Simulation summary

DFT (PBEsol) gives the (11-20) surface of Fe2Ni5 (space group R-3m) (6.1 Å film) a mean distance to the closest neighbouring atom of 2.379 Å, a height difference between the highest and lowest nuclei in the film of 4.924 Å and a shortest interatomic contact of 2.348 Å.
r2SCAN meta-GGA predicts that the neutral Cs vacancy (VCs) in MgLiCsS$_{2}$ (space group I$\bar{4}$m2) (supercell size: 25 atoms, reference: pure elements) has a defect formation energy of 4.15 eV.
HSE06 hybrid DFT gives the (100) surface of Zn5S4Te (space group I-4) (8.7 Å film) an ionization potential (IP) of 6.22 eV.
HSE06+D3(BJ) gives the neutral O interstitial (O$_{\mathrm{i}}$) in Ga$_{2}$In$_{2}$S$_{3}$Se (space group R3m) (32-atom supercell) a theoretical maximum gap around the Fermi energy of 1.747 eV and a theoretical HOMO-LUMO gap of 1.747 eV.
AM05 predicts that Pt$_{2}$VTa$_{5}$ (space group P$\bar{4}$m2) has a N(E) within ~0.4 eV of E$_{F}$ of 1.044 states/eV per atom, a spin polarization near the Fermi level of 2.43 % and a highest spin moment of any atom of 0.229 μ_B.
r2SCAN+SOC predicts that a Ta atom occupying a Zr lattice site (TaZr) (12-fold site) in Zr$_{6}$SiSb$_{2}$ (space group P31m) (1 of 18 replaced) has a N(E) within ~0.4 eV of E$_{F}$ of 0.655 states/eV per atom.
r2SCANh predicts that SnTl$_{2}$F$_{2}$Br$_{2}$Cl$_{2}$ (space group C2/m) has a theoretical band gap of 3.52 eV.
HSE12 gives HfS2Br2 (space group C2/m) a theoretical direct band gap of 2.941 eV and a hole eff. mass (directional harmonic avg.) of 2.572 mₑ.
HSEsol predicts that a (001) slab of Zr$_{2}$MgN$_{3}$ (space group Pnma) (film 14.3 angstroms in thickness) has a N(E) within ~0.2 eV of E$_{F}$ of 0.181 states/eV per atom.
DFT (PBEsol) gives a (11$\bar{2}$0) slab of Mg$_{2}$STe (space group R3m) (film 6.4 angstroms in thickness) a γ$_{surf}$ of 0.42 J m-2.
v2-sregTM gives a (110) slab of AlRh$_{2}$Mo (space group P4/mmm) (film 7.9 angstroms in thickness) a N(E) within ~0.2 eV of E$_{F}$ of 0.837 states/eV per atom.
DD-RSH-CAM gives NbNaS$_{6}$ (space group Cc) a theoretical maximum gap around the Fermi energy of 3.120 eV and a theoretical HOMO-LUMO gap of 3.120 eV.
HSE06 hybrid DFT gives a (100) slab of Pt$_{2}$IrB$_{2}$ (space group C2/m) (film 12.1 angstroms in thickness) a N(E) within ~0.2 eV of E$_{F}$ of 0.353 states/eV per atom.
PET-OMat-S (machine-learned potential) gives Ga$_{3}$Co$_{4}$Ta (space group I4/mmm) a c$_{44}$ of 99.70 GPa, a Poisson's ratio (Hill) of 0.311, an isotropic aggregate V$_{P}$ of 5.094 km s⁻¹, an aggregate shear-wave velocity V$_{S}$ of 2.665 km s⁻¹ and a Θ$_{D}$ (elastic) of 381.0 K.
PET-MAD-S 1.6 (machine-learned potential) predicts that Ta$_{2}$TiSi$_{5}$Ge (space group C2) has a G$_{H}$ of 126.6 GPa, a VRH Young's modulus of 296.9 GPa, an ω$_{max}$(Γ) of the simulation cell of 372.1 1/cm, a mixing enthalpy with respect to C222 TiTa$_{2}$Ge$_{6}$ and C222 TiTa$_{2}$Si$_{6}$ of 6.760 meV atom⁻¹, a Poisson's ratio (Hill) of 0.172 and an isotropic aggregate V$_{P}$ of 6.331 km s⁻¹.
sX-LDA predicts that NbSr$_{2}$N$_{3}$ (space group C2/c) has a theoretical band gap of 3.00 eV.